DFT (LDA) gives B2 YIr (remark: without LO-TO splitting) a highest-frequency Γ mode without LO–TO splitting of 150 cm^-1.
DFT-PBE gives tetragonal Cs2LiBiCl6 (No. 123) a cell volume per atom of 33.3 Å^3/atom.
DFT-PBE gives rhombohedral CuGaTi2O6 (No. 146) an isotropic shear modulus μ (Hill approximation) of 57.98 GPa, a Hill-averaged Young's modulus of 156.0 GPa, an elastic modulus C11 of 298.7 GPa, an elastic modulus C12 of 154.9 GPa and an elastic modulus C13 of 95.83 GPa.
DFT (LDA) gives Co4GeSi3 (R3) (-1% uniaxial strain along [11-20]) a cell volume per atom of 10.6 Å^3/atom.